DFT results

Q: What does DFT-r2SCAN give for the C vacancy near the interface of a SiO2 layer on 4H-SiC(1-100) (2.1 Å into the 4H-SiC from interface 2, at a site bonded to 4 Si) (remark: one site in one model; the defect moves or rebonds away from this site; the same calculation in HSE06 missed its lab check)?
A: The U_eff = E(q+1) + E(q−1) − 2E(q) at q = +1 is 0.73 eV and the U_eff = E(q+1) + E(q−1) − 2E(q) at q = 0 is 0.28 eV.

Q: What does DFT-r2SCAN give for an Al vacancy near the interface of Si3N4 on polar Al0.25Ga0.75N surfaces (3.9 Å into the Al0.25Ga0.75N from interface 2, the N face, (000-1), of Al0.25Ga0.75N against Si3N4, at a site bonded to 4 N) (remark: one site in one model; the defect moves or rebonds away from this site; the same calculation in HSE06 missed its lab check)?
A: The U_eff = E(q+1) + E(q−1) − 2E(q) at q = +2 is -0.65 eV and the U_eff = E(q+1) + E(q−1) − 2E(q) at q = +1 is 0.71 eV.

Q: What does HISS give for an interface-adjacent O vacancy for o-HfO2(100) on a-Al2O3 (2.1 Å into the orthorhombic HfO2 from interface 2, at a site bonded to 3 Hf) (remark: one site in one model; the same calculation in HSE06 missed its lab check)?
A: The U_eff = E(q+1) + E(q−1) − 2E(q) at q = +1 is 0.32 eV, the U_eff = E(q+1) + E(q−1) − 2E(q) at q = 0 is 1.56 eV and the U_eff = E(q+1) + E(q−1) − 2E(q) at q = -1 is -0.29 eV.

Task: estimate the TASK result for gallium on the arsenic site near the Al2O3/In0.5Ga0.5As(110) interface (0.7 Å into the In0.5Ga0.5As from interface 1, the upper (110) face of In0.5Ga0.5As against Al2O3, at a site bonded to 1 Al + 2 Ga + 1 In) (remark: one site in one model; includes a wider rearrangement of the stack; the same calculation in HSE06 missed its lab check).
Answer: U_eff = E(q+1) + E(q−1) − 2E(q) at q = +1 0.23 eV

Q: What does HISS give for interstitial H near the interface of nitrided SiO2 on Si(110) (9.4 Å into the Si from interface 1, bonded to 2 Si at charge +1, bonded to 1 Si at charge -1) (remark: one site in one model; its depth differs with its charge; the same calculation in HSE06 missed its lab check)?
A: The U_eff = E(q+1) + E(q−1) − 2E(q) at q = 0 is -0.19 eV.

Q: What does DFT-HSE06 give for an As vacancy in the interfacial region between HfO2 and the Ga-terminated GaAs(001) substrate (4.7 Å into the GaAs from interface 1, the upper cation-terminated (001) face of GaAs against HfO2, at a site bonded to 4 Ga) (remark: one site in one model; the defect moves or rebonds away from this site; not converged with the cell's size; this method missed its lab check)?
A: The U_eff = E(q+1) + E(q−1) − 2E(q) at q = -1 is 0.58 eV and the U_eff = E(q+1) + E(q−1) − 2E(q) at q = -2 is -0.42 eV.

Q: What does DFT-HSE06 give for Zn_Hf defect near the interface between amorphous HfO2 and the amorphous InGaZnO4 beneath it (0.5 Å into the amorphous HfO2 from interface 2, at a site bonded to 8 O) (remark: one site in one model; includes a wider rearrangement of the stack; involves a charge at which the stack's own anions bond to each other; not converged with the cell's size; this method missed its lab check)?
A: The U_eff = E(q+1) + E(q−1) − 2E(q) at q = +1 is -0.25 eV and the U_eff = E(q+1) + E(q−1) − 2E(q) at q = 0 is 0.61 eV.

Task: estimate the TASK result for P_In near the Al2O3/In-terminated InP(001) interface (0.4 Å into the InP from interface 1, the upper cation-terminated (001) face of InP against Al2O3, at a site bonded to 3 O + 2 P) (remark: one site in one model; a charge may be bound only by the small cell; the same calculation in HSE06 missed its lab check).
Answer: U_eff = E(q+1) + E(q−1) − 2E(q) at q = 0 0.92 eV and U_eff = E(q+1) + E(q−1) − 2E(q) at q = -1 -0.10 eV

Task: estimate the DFT-HSE06 result for an interface-adjacent O vacancy for o-HfO2(100) on a-SiO2 (3.0 Å into the amorphous SiO2 from interface 1, at a site bonded to 2 Si) (remark: one site in one model; this method missed its lab check).
Answer: U_eff = E(q+1) + E(q−1) − 2E(q) at q = +1 -0.90 eV

Task: estimate the HISS result for N on Si's site near the interface of pseudomorphic Si0.75Ge0.25 on Si(001) (3.7 Å into the Si from interface 1, at a site bonded to 4 Si) (remark: one site in one model; the same calculation in HSE06 missed its lab check).
Answer: U_eff = E(q+1) + E(q−1) − 2E(q) at q = 0 0.72 eV

Task: estimate the HSE06 (relaxed in HSE06) result for interstitial O in amorphous Ga-Zn-O with an Ga/Zn atomic ratio of 2/1 (at a site where it rests at charge 0 as a peroxide ion, with O bonded to Ga at 1.96 Å, Zn at 2.02 Å, and O bonded to Zn at 1.98 Å, Ga at 1.98 Å) (remark: a learned potential made the glass; not checked against measurements, and a related check on crystals missed; one site in one model; includes a lasting rearrangement of the glass).
Answer: correlation energy U including structural relaxation -0.84 eV

Task: estimate the HISS result for vacant O site near the junction of HfSiO4 with the (001) surface of Si (4.0 Å into the amorphous HfSiO4 from interface 1, the upper (001) face of Si against HfSiO4, at a site bonded to 2 Hf + 1 Si) (remark: one site in one model; includes a wider rearrangement of the stack; a nearby site is lower; a lower state of another sort isn't counted; the defect moves or rebonds away from this site; not converged with the cell's size; a lower structure may be missing; the same calculation in HSE06 missed its lab check).
Answer: U_eff = E(q+1) + E(q−1) − 2E(q) at q = +1 0.33 eV

Task: estimate the HISS result for an Al vacancy near the interface of pseudomorphic Al0.25Ga0.75N on GaN(0001) (1.6 Å into the Al0.25Ga0.75N from interface 1, the Ga face, (0001), of GaN against Al0.25Ga0.75N, at a site bonded to 4 N) (remark: one site in one model; a broken-symmetry spin state; the same calculation in HSE06 missed its lab check).
Answer: U_eff = E(q+1) + E(q−1) − 2E(q) at q = 0 0.24 eV